- adsorbate-free TiC(100) paired with non-crystalline HfO2 bearing 6.7 OH per square nanometre, initial uptake of MoO2Cl2 with no inhibitor, precursor partial pressure 10 Pa: transition-state theory on rev-vdW-DF2//r2SCAN+rVV10 (no better than guessing on published processes) (remark: this method missed its lab check on sticking probabilities; first steps on ideal surfaces, not a film's selectivity; one patch of a glass that a learned potential made; the limits are for a further step that takes 1 s or no time; this approach missed its lab check on selectivity; uptake on TiC(100) may be too high) lower limit of log10(uptake rate on TiC(100) / uptake rate on HfO2) at 550 °C -3.9, log10(r_TiC(100)/r_HfO2) upper bound (550 °C) 0.4